Calculated properties

the gas-phase reaction WCl3(NH2)3 → WCl3(NH2)2 + NH2 | PBE0-D3(BJ) | W-N distance to the leaving ligand in the reactant 1.935 Å | total Wiberg-Mayer bond order to the leaving ligand 1.14 | relaxed force constant of the bond that breaks 400 N/m | Bader charge on the leaving ligand in the reactant -0.34 e | electronic dissociation energy to unrelaxed fragments 364 kJ/mol